Computed values

formula, system, functional, remark, result
melt-quenched amorphous InGaZnO4 (quench rate 3 K/ps), "Zn atom (bonded to 5 O at 2.02 to 2.10 Å), defect-free, quenched sample 3", LAK on r²SCAN geometries, such values missed their lab check; a learned potential made the glass, C_Q(⁶⁷Zn) 14.8 MHz
amorphous In-Ga-Zn-O (In:Ga:Zn = 5:1:3), "Zn atom (bonded to 4 O; 3.81 Å from the defect) at an O vacancy holding one H (charge +1; as H on metal; the missing O was bonded to 3 In and 1 Ga; nearest metals Ga at 1.8 Å, In at 2.2 Å, In at 2.3 Å, In at 2.3 Å and In at 3.4 Å)", HSE06 on r²SCAN geometries, "such values missed their lab check; a learned potential made the glass; the sign means little, as η is near 1", C_Q(⁶⁷Zn) 13.2 MHz
amorphous In-Ga-Zn oxide (In:Ga:Zn = 4:2:3), "Zn atom (bonded to 5 O; 3.22 Å from the defect) at interstitial H (charge +1; as a hydroxyl; nearest metals Ga at 2.3 Å, Zn at 2.4 Å, Ga at 2.8 Å, In at 3.1 Å and Zn at 3.2 Å)", DFT (r2SCAN), such values missed their lab check; a learned potential made the glass, C_Q(⁶⁷Zn) -17.0 MHz; asymmetry parameter η of the electric field gradient tensor 0.44
amorphous In-Zn oxide (In:Zn = 1:5), "Zn atom (bonded to 4 O; 3.36 Å from the defect) at an O vacancy (charge +2; the missing O was bonded to 4 Zn; nearest metals Zn at 2.0 Å, Zn at 2.4 Å, Zn at 2.4 Å, Zn at 2.5 Å and Zn at 3.2 Å)", LAK on r²SCAN geometries, such values missed their lab check; a learned potential made the glass; includes a lasting rearrangement of the glass, C_Q(⁶⁷Zn) 26.0 MHz
amorphous Ga-Zn oxide (Ga:Zn = 1:1), "Zn atom (bonded to 3 O and 1 H; to 4 O without the defect; 1.73 Å from the defect) at an O vacancy holding one H (charge -1; as H on metal; the missing O was bonded to 1 Ga and 3 Zn; nearest metals Ga at 1.5 Å, Zn at 1.7 Å, Zn at 1.8 Å, Zn at 2.0 Å and Ga at 3.3 Å)", DFT (r2SCAN), "such values missed their lab check; a learned potential made the glass; metals trap two of the electrons, and in HSE06 such forms are almost never as stable as charge +1", C_Q(⁶⁷Zn) -11.0 MHz; asymmetry parameter η of the electric field gradient tensor 0.63
amorphous In-Ga-Zn-O (In:Ga:Zn = 1:2:1), "Zn atom (bonded to 4 O; 3.87 Å from the defect) at interstitial H (charge +1; as a hydroxyl; nearest metals Zn at 2.4 Å, In at 2.6 Å, In at 2.6 Å, Ga at 2.9 Å and Ga at 3.0 Å)", HSE06 on r²SCAN geometries, such values missed their lab check; a learned potential made the glass, C_Q(⁶⁷Zn) 27.9 MHz
amorphous In-Ga-Zn-O (In:Ga:Zn = 1:3:2), "Zn atom (bonded to 4 O; 3.85 Å from the defect) at an O vacancy (charge +2; the missing O was bonded to 1 In, 1 Ga and 2 Zn; nearest metals In at 2.4 Å, Zn at 2.5 Å, Zn at 2.8 Å, Ga at 3.0 Å and Ga at 3.3 Å)", HSE06 on r²SCAN geometries, such values missed their lab check; a learned potential made the glass, C_Q(⁶⁷Zn) 26.0 MHz
a-In-Zn-O (cation ratio In:Zn = 1:3), "Zn atom (bonded to 4 O; 2.30 Å from the defect) at an O vacancy (charge 0; the missing O was bonded to 1 In and 3 Zn; nearest metals In at 1.7 Å, Zn at 1.8 Å, Zn at 1.9 Å, Zn at 2.3 Å and Zn at 3.4 Å)", HSE06 on r²SCAN geometries, such values missed their lab check; a learned potential made the glass, C_Q(⁶⁷Zn) 26.1 MHz